First-principles data

At the r2SCAN level, BaCu2Ni (space group R3m, rhombohedral) (+2% biaxial strain in the (0001) plane) shows a strain component in the direction normal to (0001) of -0.787 %.
According to r2SCAN, Cr3Ge2V3 (space group R32, rhombohedral) (-0.8% biaxial strain in the (0001) plane) has a strain component in the direction normal to (0001) of 0.632 %.
At the r2SCAN+D3(BJ) level, NbPt4Se8Te2 (space group P3m1, trigonal) (+0.8% biaxial strain in the (0001) plane) shows a strain component in the direction normal to (0001) of -1.518 %.
According to HSE06+D3, Cl3Si (space group R-3, rhombohedral) (-2.4% biaxial strain in the (0001) plane) has a strain component in the direction normal to (0001) of 0.440 %.
According to r2SCAN, GaY3Zn2 (space group P-3m1, trigonal) (+2.4% biaxial strain in the (0001) plane) has a strain component in the direction normal to (0001) of -0.905 %.
According to HSE06+D3, AlGa3SSe3 (space group P3m1, trigonal) (-0.75% biaxial strain in the (0001) plane) has a strain component in the direction normal to (0001) of 0.542 %.
At the r2SCAN level, Ag2Bi4Mg2Sr3 (space group P-3m1, trigonal) (+1.2% biaxial strain in the (0001) plane) shows a strain component in the direction normal to (0001) of -0.788 %.
At the PBEsol level, CoNi3 (space group P63/mmc, hexagonal) (-1.2% biaxial strain in the (0001) plane) shows a strain component in the direction normal to (0001) of 0.803 %.